{"compound": "orthorhombic Au6Hf11N6", "space_group": "#59", "system": "(001) slab", "method": "DFT (r2SCAN)", "remark": "on (001), next to Au", "dissociation barrier of adsorbed H2O (r2SCAN) [eV]": 1.56, "dissociative adsorption barrier of gas-phase H2O (r2SCAN) [eV]": 1.19, "r²SCAN co-adsorption energy of adjacent H2O fragments [eV]": 0.63, "energy of the H2O dissociation transition state with the r2SCAN functional [eV]": 1.19}
{"compound": "orthorhombic Ru2Ca2SrO7", "space_group": "#36", "system": "(100) slab", "method": "DFT (r2SCAN)", "remark": "on (100), O next to Ca, H to Ca and O", "dissociation barrier of adsorbed H2O (r2SCAN) [eV]": 0.07, "energy of the H2O dissociation transition state with the r2SCAN functional [eV]": -1.00}